Simulation summary

## Tl₄HF₃, 2D slab
PET-MAD-S 1.6 (machine-learned potential) results
remark: doubtful: the cell and its end members may not have kept one structure
mixing energy relative to isostructural TlF and TlH sheets: 8.263 meV atom⁻¹